r²SCAN with HSE06's shift gives amorphous As39Se52Te9 (remark: a learned potential made the glass) a refractive index at 1550 nm of 3.106.

r²SCAN with HSE06's shift gives melt-quenched amorphous Ge0.4S0.23Se0.21Sb0.16 (remark: a learned potential made the glass) a refractive index at 1550 nm of 3.778.

r²SCAN with HSE06's shift gives amorphous Ge19Sb7S61Se13 (remark: a learned potential made the glass) a refractive index at 1550 nm of 2.247.

r²SCAN with HSE06's shift gives melt-quenched amorphous Te0.62S0.22Si0.16 (remark: a learned potential made the glass) a refractive index at 1550 nm of 3.793.

r²SCAN with HSE06's shift predicts that melt-quenched amorphous Se0.45Ge0.31Sb0.24 (remark: a learned potential made the glass) has a refractive index at 1550 nm of 3.854.

r²SCAN with HSE06's shift gives amorphous As11Ge6Se83 (remark: a learned potential made the glass) a refractive index at 1550 nm of 2.642.

r²SCAN with HSE06's shift gives melt-quenched amorphous Sb0.46Te0.29S0.25 (remark: a learned potential made the glass) a refractive index at 1550 nm of 4.354.

r²SCAN with HSE06's shift gives amorphous Ge50Ag17S21Se12 (remark: a learned potential made the glass) a refractive index at 1550 nm of 4.657.

r²SCAN with HSE06's shift predicts that amorphous Ge14As7S56Se23 (remark: a learned potential made the glass) has a refractive index at 1550 nm of 2.200.

r²SCAN with HSE06's shift gives melt-quenched amorphous Te0.73Sb0.27 (remark: a learned potential made the glass) a refractive index at 1550 nm of 5.003.

r²SCAN with HSE06's shift predicts that melt-quenched amorphous Te0.46Ge0.3Se0.24 (remark: a learned potential made the glass) has a refractive index at 1550 nm of 3.662.

r²SCAN with HSE06's shift gives melt-quenched amorphous Te0.59Ge0.29Se0.07Sb0.05 (remark: a learned potential made the glass) a refractive index at 1550 nm of 4.536.

r²SCAN with HSE06's shift gives melt-quenched amorphous Te0.39Ge0.37Sb0.14Se0.1 (remark: a learned potential made the glass) a refractive index at 1550 nm of 4.737.

r²SCAN with HSE06's shift predicts that melt-quenched amorphous Te0.64Ge0.22In0.14 (remark: a learned potential made the glass) has a refractive index at 1550 nm of 4.270.

r²SCAN with HSE06's shift gives melt-quenched amorphous Se0.44Ge0.31Sb0.19Te0.06 (remark: a learned potential made the glass) a refractive index at 1550 nm of 3.836.

r²SCAN with HSE06's shift gives melt-quenched amorphous Sb0.51Se0.36Ge0.13 (remark: a learned potential made the glass) a refractive index at 1550 nm of 4.552.

r²SCAN with HSE06's shift gives melt-quenched amorphous Se0.52Si0.4S0.08 (remark: a learned potential made the glass) a refractive index at 1550 nm of 2.237.

r²SCAN with HSE06's shift predicts that melt-quenched amorphous S0.53As0.47 (remark: a learned potential made the glass) has a refractive index at 1550 nm of 2.625.

r²SCAN with HSE06's shift gives melt-quenched amorphous Te0.4Ge0.39Se0.21 (remark: a learned potential made the glass) a refractive index at 1550 nm of 4.079.

r²SCAN with HSE06's shift predicts that melt-quenched amorphous arsenic-selenium (20 at.% As and 80 at.% Se) (remark: a learned potential made the glass) has a refractive index at 1550 nm of 2.728.

r²SCAN with HSE06's shift gives melt-quenched amorphous Se0.8As0.12Ga0.08 (remark: a learned potential made the glass) a refractive index at 1550 nm of 2.762.

r²SCAN with HSE06's shift gives melt-quenched amorphous Te0.45Se0.35Ge0.2 (remark: a learned potential made the glass) a refractive index at 1550 nm of 3.344.

r²SCAN with HSE06's shift gives melt-quenched amorphous Se0.42Ge0.34Ga0.24 (remark: a learned potential made the glass) a refractive index at 1550 nm of 3.668.

r²SCAN with HSE06's shift gives melt-quenched amorphous Te0.41Ge0.32Sb0.27 (remark: a learned potential made the glass) a refractive index at 1550 nm of 5.070.